{"compound": "1T-niobium disulfide", "system": "Li-on-Nb substitution, 1 of 9 replaced", "method": "r²SCAN+SOC", "mean density of states in a window of roughly ±0.4 eV centred on EF [states/eV per atom]": 0.391}
{"compound": "Nb₂CSSe", "space_group": "#156", "method": "rVV10", "mean density of states in a window of roughly ±0.4 eV centred on EF [states/eV per atom]": 0.284}